When CrGeTe2 (P4/mmm) is calculated with r²SCAN+rVV10, the formation energy is -0.17 eV/atom.

We ran r2SCAN meta-GGA on the ruthenium iridium phosphide RuIrP (P4/nmm) and found that its density is 12.74 g/cm³, its cohesive energy is 6.02 eV/atom and its states at Fermi level is 0.728 per eV per atom.

We ran r2SCAN meta-GGA on Si: silicon with 1 B and 2 P added, and 2 Si removed, in charge state +1, structure 8b920b and found that its energy from the start is -0.45 eV.

We ran r2SCAN meta-GGA on the (10-12) facet of BaCuBi intermetallic (P6$_{3}$/mmc) and found that its work function is 3.10 eV.